Task: estimate the r2SCAN+rVV10 result for CsRb$_2$YBr$_6$ in #4.
Answer: E$_f$ -2.10 eV atom⁻¹

Task: estimate the r2SCAN meta-GGA result for KRuO$_3$ in #148.
Answer: maximum atomic magnetic moment μ$_{max}$ 1.37 Bohr magnetons, saturation magnetization 0.00 T and E(lowest non-FM order) − E(FM) -262 meV per magnetic atom

Q: What does r2SCAN+rVV10 give for LiLa2FeO6 in R-3?
A: The E$_f$ is -2.85 eV atom⁻¹.

Q: What does r2SCAN+D4 give for Si$_3$H$_3$(NH$_2$)NCl$_5$ in #1?
A: The computed VBM–CBM gap is 5.67 eV.